An O atom (bonded to 2 In and 2 Zn; 3.92 Å from the defect) at interstitial H (charge +1; as a hydroxyl; nearest metals In at 2.4 Å, In at 2.6 Å, Ga at 2.9 Å, Ga at 3.0 Å and Zn at 3.2 Å) in InGaZnO4 in a low-density amorphous state at 5.24 g/cm³ was studied in LAK on r²SCAN geometries (remark: such values missed their lab check; a learned potential made the glass), where its oxygen-17 quadrupolar coupling C_Q equals 1.40 MHz.